DFT results

Compound, Symmetry, System, Theory, Remark, Highest zone-center phonon frequency [cm-1]
Ag2SnTeO6, R3, -, DFT (PBEsol), without LO-TO splitting, 597
BaHMgP, P63mc, "under biaxial strain of -3% in the (0001) plane, other dimensions fixed", DFT (r2SCAN), without LO-TO splitting, 1226
CdSSe2Sn3Te, Amm2, -, DFT (PBEsol), without LO-TO splitting, 161
COSe, R3m, -, rev-vdW-DF2, without LO-TO splitting, 1954
Cd2MnS3, P63mc, "under biaxial strain of +3% in the (11-20) plane, other dimensions fixed", DFT (r2SCAN), not the ground state; without LO-TO splitting, 301
Ga6N5P, P31m, -, DFT (PBEsol), without LO-TO splitting, 645
B2 MnNi, -, "uniaxial ε_[111] = +4.5%, ε_⊥ = 0", MEAM (force field), without LO-TO splitting, 303
CaSn2, P-3m1, -, DFT-LDA, without LO-TO splitting, 162
OZr, P4/nmm, -, DFT (r2SCAN), without LO-TO splitting, 490
TiRhPdCu, Pmmm, -, DFT (r2SCAN), without LO-TO splitting, 237
Al3AsInP3, Pmm2, under 4.5 GPa, DFT (PBEsol), without LO-TO splitting, 461
NaAgF2, P63/mmc, -, r2SCAN+D4, without LO-TO splitting, 405
AuGa3Sc3Si2, P-62m, -, PET-OMat-S (machine-learned potential), without LO-TO splitting, 297
KS2Y, R-3m, "(11-20) biaxial strain, ε = +2%", r2SCAN+D3(BJ)-ATM, without LO-TO splitting, 272
KNa2P, R3m, -, PET-MAD-S 1.6 (machine-learned potential), without LO-TO splitting, 241
CaSbO2Cl, P21/m, -1% biaxial strain in the (001) plane, DFT (PBEsol), without LO-TO splitting, 628